Simulation summary

1. B20 AlPt (space group P213), point defect Mn_Pt, dopant: Mn, 6.25%: PBEsol lattice constant a 4.869 Å, mean distance from the doped site to its 7 nearest neighbours 2.649 Å, change in volume per atom 0.039 %
2. tetragonal Mo3Nb (space group P4/mmm), point defect Ti_Nb, substitution level 1/8: r²SCAN lattice constant a 4.498 Å, lattice constant c 3.179 Å, mean distance from the doped site to its 8 nearest neighbours 2.751 Å, change in volume per atom -0.422 %
3. YAuO (space group P4/nmm), Ta substituting for Y, 1 in 8: r²SCAN lattice constant a 3.803 Å, lattice constant c 7.158 Å, mean distance from the doped site to its 4 nearest neighbours 1.955 Å, change in volume per atom -2.893 %
4. MoAl5 (space group C2/c), Ag substituting for Al (next to 10 Al and 2 Mo), 1 in 30: r²SCAN lattice constant a 8.488 Å, lattice constant b 4.905 Å, lattice constant c 9.229 Å, mean distance from the doped site to its 12 nearest neighbours 2.788 Å, change in volume per atom 0.404 %
5. RbMnCl3 (space group Pm-3m): PBEsol lattice constant a 4.951 Å [lab value: a = 5.058 Å (cubic perovskite, high-pressure phase quenched to ambient conditions)]
6. orthorhombic AlGa7As8 (space group Fmm2): r²SCAN lattice constant a 8.018 Å, lattice constant b 16.03 Å, lattice constant c 11.33 Å
7. monoclinic ZnMg3Ca (space group P21/m): r²SCAN lattice constant a 7.299 Å, lattice constant b 4.272 Å, lattice constant c 8.153 Å, density 2.422 g/cm³, mean distance to the nearest neighbour 2.842 Å, β of the conventional cell 105.8 °
8. Ag3Sn (space group I4/mmm): r²SCAN lattice constant a 4.238 Å, lattice constant c 8.404 Å, density 9.731 g/cm³, mean distance to the nearest neighbour 2.984 Å, shortest distance between two atoms 2.984 Å [lab value: Ag3Sn (Cu3Ti type (oP8), Pmmn): density 9.93 g/cm³]
9. tetragonal InAu5 (space group P4/mmm): r²SCAN lattice constant a 3.606 Å, lattice constant c 8.518 Å
10. Nb7B6S (space group C2), middle pair: r²SCAN lattice constant a 11.91 Å, lattice constant b 8.792 Å, lattice constant c 7.410 Å, shortest distance between the two S atoms 3.251 Å
11. rhombohedral Ti3La4O12 (space group R-3), point defect Y_La (6-fold site), substitution level 1/12: r²SCAN lattice constant a 5.551 Å, lattice constant c 26.17 Å, change in volume per atom -0.559 %
12. triclinic Sc4BBr3Cl2 (space group P-1), point defect Se_Br (site 1 of 2), substitution level 1/9: r²SCAN lattice constant a 3.654 Å, lattice constant b 7.482 Å, lattice constant c 8.610 Å, mean distance from the doped site to its 4 nearest neighbours 2.755 Å, change in volume per atom -0.912 %